aqueous [Ti(C3H6NO3)(OH)3(H2O)] complex, distorted octahedral, singlet, ligand bound by 1 amine N and 1 carboxyl O, protonated at alcohol O; ligand, in any protonation state: L-serinate by ωB97M-V/SMD//B3LYP-D4 with no outer waters => Wiberg bond order from Ti to the ligand's carboxyl O 0.47, Wiberg bond order from Ti to the ligand's amine N 0.33, lowest Wiberg bond order from Ti to hydroxide 0.93, highest Wiberg bond order from Ti to hydroxide 0.96, Wiberg bond order from Ti to water 0.25
aqueous [TiO(C7H3NO4)(H2O)3] complex, pentagonal bipyramidal, singlet, ligand bound by 2 carboxyl O and 1 ring N; ligand, in any protonation state: dipicolinate by ωB97M-V/SMD//B3LYP-D4 with no outer waters => Wiberg bond order from Ti to the ligand's carboxyl O 0.42, Wiberg bond order from Ti to the ligand's ring N 0.39, Wiberg bond order from Ti to oxo 1.98, lowest Wiberg bond order from Ti to water 0.17, highest Wiberg bond order from Ti to water 0.29
aqueous [Ti(C5H8NO2)(OH)3(H2O)] complex, distorted octahedral, singlet, ligand bound by 1 amine N and 1 carboxyl O; ligand, in any protonation state: L-prolinate by ωB97M-V/SMD//B3LYP-D4 with no outer waters => Wiberg bond order from Ti to the ligand's carboxyl O 0.49, Wiberg bond order from Ti to the ligand's amine N 0.34, lowest Wiberg bond order from Ti to hydroxide 0.93, highest Wiberg bond order from Ti to hydroxide 0.98, Wiberg bond order from Ti to water 0.21
aqueous [Ti(C3H6NO2)(OH)3(H2O)] complex, distorted octahedral, singlet, ligand bound by 1 amine N and 1 carboxyl O; ligand, in any protonation state: L-alaninate by ωB97M-V/SMD//B3LYP-D4 with no outer waters => Wiberg bond order from Ti to the ligand's carboxyl O 0.48, Wiberg bond order from Ti to the ligand's amine N 0.34, lowest Wiberg bond order from Ti to hydroxide 0.93, highest Wiberg bond order from Ti to hydroxide 0.98, Wiberg bond order from Ti to water 0.21
[TiO(C2H3O2)(H2O)4]⁺(aq), distorted pentagonal bipyramidal, singlet, ligand bound by 2 carboxyl O; ligand, in any protonation state: acetate by ωB97M-V/SMD//B3LYP-D4 with no outer waters => Wiberg bond order from Ti to the ligand's carboxyl O 0.38, Wiberg bond order from Ti to oxo 2.02, lowest Wiberg bond order from Ti to water 0.18, highest Wiberg bond order from Ti to water 0.32